RbHg2InTe4 [#23]; r2SCAN+rVV10; minimum mercury–tellurium bond distance d_min: 2.66 Å; minimum indium–tellurium bond distance d_min: 2.81 Å; minimum rubidium–tellurium bond distance d_min: 3.79 Å
HfMnSi [Pnma]; r2SCAN; density of states at the Fermi level: 0.24 per eV per atom